Formula & Symmetry & Case & Functional & Remark & Result \\
\hline
Y6TaO12 (yttrium tantalum oxide) & R-3, No. 148 & S at the O position (next to 4 Y), 4.17% S substitution & r²SCAN & doubtful: a label or description may not fit the structure that was computed & mean distance from the doped site to its 4 nearest neighbours 2.390 Å \\
wurtzite ZnS & P63mc, No. 186 & Ru at the Zn position, site fraction 1/18 & r²SCAN & doubtful: a missing or small moment may come from starting with too little spin, or none & mean distance from the doped site to its 4 nearest neighbours 2.348 Å \\
γ-TeO2 & P212121, No. 19 & Pd at the Te position, 25% Pd substitution & r²SCAN & - & mean distance from the doped site to its 4 nearest neighbours 2.006 Å; change in volume per atom -13.05 % \\
In2Ga2AsSb3 & P3m1, No. 156 & Te at the As position, site fraction 1/4 & r²SCAN & doubtful: the k-mesh, or the interpolation on it, may be too coarse & mean distance from the doped site to its 4 nearest neighbours 2.916 Å \\
anti-bixbyite Zn3N2 & - & Cu at the Zn position, site fraction 1/24 & r²SCAN & doubtful: a label or description may not fit the structure that was computed & mean distance from the doped site to its 4 nearest neighbours 2.235 Å \\
chalcopyrite AgGaSe2 & I-42d, No. 122 & Sb at the Ag position, site fraction 1/8 & r²SCAN & - & mean distance from the doped site to its 4 nearest neighbours 2.796 Å; change in volume per atom 1.299 % \\
T′-phase La2CuO4 & - & Br at the O position (4-fold site), 12.5% Br substitution & GGA-PBEsol & - & mean distance from the doped site to its 4 nearest neighbours 2.998 Å; change in volume per atom 19.98 % \\
CdHgSeTe & P1, No. 1 & Cl at the Te position (site 2 of 3), site fraction 1/9 & r²SCAN & doubtful: the cells may differ in a second way, such as a distortion that only some of them made, so their differences needn't come from the stated change & mean distance from the doped site to its 4 nearest neighbours 2.996 Å \\
Mg2Cd2SeTe3 & R3m, No. 160 & vanadium at the Cd position (next to 4 Te), site fraction 1/8 & r²SCAN & doubtful: the run may have ended in a false, metastable or unconverged electronic or spin state & mean distance from the doped site to its 4 nearest neighbours 2.718 Å \\
La2YLu3O9 (lanthanum yttrium lutetium oxide) & P3m1, No. 156 & Ba at the Lu position (site 2 of 3), site fraction 1/9 & r²SCAN & doubtful: the result may have an error that comes from the set-up or the analysis & mean distance from the doped site to its 4 nearest neighbours 2.578 Å \\
HP2-SiS2 & P21/c & Li substituting for Si (site 2 of 3), 1 in 12 & r²SCAN & - & mean distance from the doped site to its 4 nearest neighbours 2.501 Å; change in volume per atom 2.522 % \\
AgBC4N4 & P-43m, No. 215 & Te at the Ag position, site fraction 1/4 & r²SCAN & - & mean distance from the doped site to its 4 nearest neighbours 2.689 Å; change in volume per atom -1.591 % \\
chalcopyrite CuInTe2 & - & Sc at the Cu position, site fraction 1/8 & r²SCAN & - & mean distance from the doped site to its 4 nearest neighbours 2.795 Å; change in volume per atom 3.505 % \\
Sr-Ag-Ga-Sn compound Sr2Ag4GaSn3 & C222, No. 21 & Sb at the Sn position (4-fold site), site fraction 1/9 & GGA-PBEsol & - & mean distance from the doped site to its 4 nearest neighbours 2.750 Å; change in volume per atom 0.372 % \\